First-principles data

When the gas-phase dissociative ionization e⁻ + AlMe2(NCO) → AlMe(NCO)⁺ + CH3 + 2 e⁻ is calculated with r2SCAN-D4//ωB97X-D3(BJ) (remark: not checked against measurements), the thermochemical threshold at 0 K is 10.25 eV.
When dissociative electron attachment to gas-phase RuI2(CO) yielding RuI(CO)⁻ + I is calculated with B2GP-PLYP-D3(BJ)//ωB97X-D3(BJ) (remark: not checked against measurements), the thermochemical threshold at 0 K is -0.31 eV.
When the gas-phase dissociative ionization e⁻ + MoCp2Br → MoCp2⁺ + Br + 2 e⁻ is calculated with ωB97M-V//ωB97X-D3(BJ) (remark: not checked against measurements), the thermochemical threshold at 0 K is 8.74 eV.
When dissociative ionization of gaseous MnCl(CO)3 into Mn(CO)3 + Cl⁺ + 2 e⁻ by electron impact is calculated with r2SCAN-D4//ωB97X-D3(BJ) (remark: not checked against measurements), the thermochemical threshold at 0 K is 17.39 eV.
We ran CCSD(T)//ωB97X-D3(BJ) on the gas-phase ion-pair formation e⁻ + HOI → OH⁻ + I⁺ + e⁻ (remark: not checked against measurements) and found that its thermochemical threshold at 0 K is 10.49 eV.
When the gas-phase dissociative ionization e⁻ + ZnEt → Zn⁺ + C2H5 + 2 e⁻ is calculated with r2SCAN-D4//ωB97X-D3(BJ) (remark: not checked against measurements), the thermochemical threshold at 0 K is 9.90 eV.
When the gas-phase ion-pair formation e⁻ + SbCl2(OEt) → SbCl2⁻ + OEt⁺ (rearranged) + e⁻ is calculated with CCSD(T)//ωB97X-D3(BJ) (remark: not checked against measurements; a ground state's spin is unsure), the thermochemical threshold at 0 K is 7.66 eV.
We ran CCSD(T)//ωB97X-D3(BJ) on the gas-phase dissociative electron attachment e⁻ + Te(NH2)(NEtMe) → Te(NH2)⁻ + NEtMe (remark: not checked against measurements) and found that its thermochemical threshold at 0 K is 0.31 eV.
When the gas-phase ion-pair formation e⁻ + WCp(CO)(NO) → WCp(NO)⁻ + CO⁺ + e⁻ is calculated with PBE0-D3(BJ)//ωB97X-D3(BJ) (remark: not checked against measurements; a ground state's spin is unsure), the thermochemical threshold at 0 K is 15.23 eV.
We ran CCSD(T)//ωB97X-D3(BJ) on the gas-phase dissociative ionization e⁻ + Se(iPr)Cl → SeCl + iPr⁺ + 2 e⁻ (remark: not checked against measurements) and found that its thermochemical threshold at 0 K is 10.01 eV.
We ran B2GP-PLYP-D3(BJ)//ωB97X-D3(BJ) on the electron-induced dipolar dissociation of gaseous TaO(OH)2 into TaO(OH)⁺ and OH⁻ (remark: not checked against measurements) and found that its thermochemical threshold at 0 K is 11.31 eV.
When dissociative electron attachment to gas-phase MoF4(OH) forming OH⁻ and MoF4 is calculated with r2SCAN-D4//ωB97X-D3(BJ) (remark: not checked against measurements), the thermochemical threshold at 0 K is 1.98 eV.
When gas-phase GaH2⁺ production via e⁻ + GaH2(NH2) → GaH2⁺ + NH2 + 2e⁻ is calculated with r2SCAN-D4//ωB97X-D3(BJ) (remark: not checked against measurements), the thermochemical threshold at 0 K is 10.96 eV.
When dissociative ionization of gaseous As(O)H2 into As(O)H + H⁺ + 2 e⁻ by electron impact is calculated with ωB97M-V//ωB97X-D3(BJ) (remark: not checked against measurements), the thermochemical threshold at 0 K is 15.09 eV.
When the gas-phase dissociative ionization e⁻ + ReO2(NMe2) → ReO(NMe2) + O⁺ + 2 e⁻ is calculated with B2GP-PLYP-D3(BJ)//ωB97X-D3(BJ) (remark: not checked against measurements), the thermochemical threshold at 0 K is 21.17 eV.
We ran PBE0-D3(BJ)//ωB97X-D3(BJ) on dissociative ionization of gaseous ZrF(NH2) into Zr(NH2) + F⁺ + 2 e⁻ by electron impact (remark: not checked against measurements; a ground state's spin is unsure) and found that its thermochemical threshold at 0 K is 24.15 eV.
When the gas-phase dissociative electron attachment e⁻ + Ru(iPrCp) → Ru⁻ + iPrCp is calculated with B2GP-PLYP-D3(BJ)//ωB97X-D3(BJ) (remark: not checked against measurements; an atom's spin-orbit lowering may be too small), the thermochemical threshold at 0 K is 2.60 eV.
We ran r2SCAN-D4//ωB97X-D3(BJ) on the reaction BH(OH)2(g) + e⁻ → BH(OH)(g) + OH⁺(g) + 2e⁻ (remark: not checked against measurements) and found that its thermochemical threshold at 0 K is 19.13 eV.
When the gas-phase dissociative ionization e⁻ + SiH2FCl → SiH2Cl + F⁺ + 2 e⁻ is calculated with PBE0-D3(BJ)//ωB97X-D3(BJ) (remark: not checked against measurements), the thermochemical threshold at 0 K is 23.75 eV.
When the gas-phase dissociative ionization e⁻ + SnCl3(acac) → SnCl2(acac)⁺ + Cl + 2 e⁻ (acac: acetylacetonato) is calculated with ωB97M-V//ωB97X-D3(BJ) (remark: not checked against measurements), the thermochemical threshold at 0 K is 10.12 eV.
We ran B2GP-PLYP-D3(BJ)//ωB97X-D3(BJ) on the gas-phase dissociative ionization e⁻ + c-C4H2F4 → C4HF4⁺ (SMILES FC1(F)[C]=CC1(F)F) (rearranged) + H + 2 e⁻ (parent molecule: 3,3,4,4-tetrafluorocyclobutene) (remark: this method's mean absolute error is over its lab check's limit) and found that its thermochemical threshold at 0 K is 12.50 eV.
When the gas-phase dissociative ionization e⁻ + Si(O)MeF → SiOF + CH3⁺ + 2 e⁻ is calculated with PBE0-D3(BJ)//ωB97X-D3(BJ) (remark: not checked against measurements), the thermochemical threshold at 0 K is 13.68 eV.
We ran r2SCAN-D4//ωB97X-D3(BJ) on the gas-phase ion-pair formation e⁻ + GaMeF → GaMe⁺ + F⁻ + e⁻ (remark: not checked against measurements) and found that its thermochemical threshold at 0 K is 8.68 eV.
We ran B2GP-PLYP-D3(BJ)//ωB97X-D3(BJ) on the gas-phase dissociative electron attachment e⁻ + Ta(O)Me3 → Ta(O)Me2 + CH3⁻ (remark: not checked against measurements) and found that its thermochemical threshold at 0 K is 3.54 eV.